{"compound": "4H-SiC", "space_group": "P63mc", "system": "Sc_Si-Ti_Si complex, 4H polytype, charge 0, spin 1/2, on the quasi-cubic site of Si and the quasi-cubic site of Si, about C1 symmetry, nucleus: C with 4 Si at 1.90 to 1.93 Å, 3.19 Å from the atom with the most spin", "method": "DD-PBE0 on HSE06 geometries", "isotropic ¹³C hyperfine coupling constant [MHz]": 4.07, "anisotropic ¹³C HFC A_aniso (A∥ = A_iso + 2A_aniso) [MHz]": 3.50, "net spin within the atom's Voronoi cell [electrons]": 0.030}